α-cristobalite SiO2(101) with 4.9 single silanols per nm², O atom (in Cl3HHfLaO2; bonded to Hf and La) of the adsorbed product of the step La-O-H* + HfCl4 → La-O-HfCl3* + HCl (earlier: LaCp3 binds at O-H and loses Cp as CpH, then H2O replaces the grafted group's Cp with OH, releasing CpH (twice)), coverage 0.61 per nm²
functional: r2SCAN on r2SCAN+rVV10 geometries
remark: the product may have lower forms
ground-state Bader charge of O: -1.16 e
Bader charge of O with the core hole (hole charge included): -0.70 e
increase in the adsorbate's Bader electron population with the core hole (an overestimate of the charge transfer): 0.13

monoclinic HfO2 [P21/c], La on Hf's site next to a vacancy of O, charge +1, on the O site with 3 Hf at 2.04 to 2.14 Å
functional: DFT (r2SCAN)
O Bader charge (one atom, 2.3 Å from the defect center): -1.29 e
average Bader charge of 2 O atoms 2.5 Å from the defect center: -1.31 e
average Bader charge of 2 O atoms 2.6 Å from the defect center: -1.33 e
Hf Bader charge (one atom, 2.8 Å from the defect center): 2.58 e
partial charge q from Bader analysis of one O atom 3.0 Å away from the defect center, the lower in signed value of 2 types there: -1.38 e
q_Bader(O) at 3.0 Å from the defect centre (mean of 2 atoms, higher-valued of 2 distinct sets there): -1.32 e

bare α-Al2O3 (0001) substrate, surface O atom (bonded to 2 Al, and to Si of the adsorbate; 0.2 Å above the adsorbate-free surface's top heavy atom) beside reacted SiMeCl3 (split into CH3Cl2Si (on Al and O) and Cl (on Al)), θ = 0.73 nm⁻²
functional: r2SCAN on r2SCAN+rVV10 geometries
remark: other products may be lower
ground-state Bader charge of O: -1.66 e
Bader charge of O with the core hole (hole charge included): -0.97 e